Task: estimate the WC result for Fe6Ge2Si3Sn (space group P3m1) (remark: doubtful: it includes the strain energy of another functional's geometry).
Answer: excess enthalpy over a mechanical mixture of P-6m2 Fe2GeSi and P-6m2 Fe2SnSi 3.147 meV per atom